Calculated properties

TaCs2Cl6 in Fm-3m, no. 225
functional: r2SCAN+rVV10
mean Bader effective charge Q_B of Cs: 0.88 e
mean Bader effective charge Q_B of Ta: 2.30 e
mean Bader effective charge Q_B of Cl: -0.68 e

Sc2BaSb2 in I4/mmm, no. 139
functional: r2SCAN+rVV10
real part of the dielectric function at 633 nm: 9.4
ε_2 at 633 nm: 9.2

Ti2Hf2N3 in C2/m, no. 12
functional: DFT (r2SCAN)
remark: metallic, and in good metals electrons carry most of the heat
bulk-to-shear modulus ratio: 1.68
longitudinal sound velocity: 6.52 km s⁻¹
S-wave velocity V_S: 3.76 km s⁻¹
average speed of sound: 4.17 km s⁻¹
Debye characteristic temperature: 542 K
theoretical minimum κ_L: 1.5 W/(m·K)

RhPd3Ge4 in Pm
functional: DFT (r2SCAN)
interband part of Im ε(ω) at a photon energy of 3 eV: 16
interband part of Im ε(ω) at a photon energy of 5 eV: 11

CuVF6 in I4/mmm
functional: DFT (r2SCAN)
electron effective mass: 1.20 m_e

FeZrSi in Pnma, no. 62
functional: DFT (r2SCAN)
T_C: 627 K
mean-field transition temperature T_MF: 868 K
T_CW: 868 K
spin-wave bandwidth: 330 meV

Pd12RhMn3 in P4/mmm, no. 123
functional: DFT (r2SCAN)
Mn 3d projected DOS at the Fermi level (states/eV per Mn atom): 0.15
Rh 4d projected DOS at the Fermi level (states/eV per Rh atom): 1.40
Pd 4d projected DOS at the Fermi level (states/eV per Pd atom): 0.76

GaPtCoMn in F-43m, no. 216
functional: r2SCAN+SOC
orbital moment of Mn for a-axis magnetisation: 0.024 μ_B
orbital moment of Co for a-axis magnetisation: 0.023 μ_B
orbital moment of Pt for a-axis magnetisation: 0.028 μ_B

Al3RhRu2 in P4/mmm, no. 123
functional: DFT (r2SCAN)
compression modulus: 220 GPa

V2RuIr in P21/m
functional: DFT (r2SCAN)
mean atomic volume: 13.6 A^3/atom

Mg4CsSb2As in P4/mmm, no. 123
functional: r2SCAN+rVV10
energy separation ΔE to the next valence band: 0.00 eV

La3Pt5Zn6 in Pmmn
functional: DFT (r2SCAN)
⟨V_Bader⟩(La): 20.6 Å³
⟨V_Bader⟩(Pt): 24.1 Å³
⟨V_Bader⟩(Zn): 14.1 Å³